HSE06 on r²SCAN geometries gives an O atom (of a hydroxyl; neighbours Ga at 1.88 Å (which has 4 O), Zn at 1.93 Å (4 O); H at 1.005 Å; 1.0 Å from the defect) at interstitial H (charge +1; as a hydroxyl; nearest metals Ga at 2.5 Å, Zn at 2.5 Å, Zn at 2.9 Å, In at 3.1 Å and In at 3.4 Å) in amorphous InGaZnO4 of low density (5.24 g/cm³) (remark: such values missed their lab check; a learned potential made the glass) a ¹⁷O NMR quadrupolar coupling parameter C_Q of 7.14 MHz and an asymmetry parameter of the nuclear quadrupole interaction of 0.40.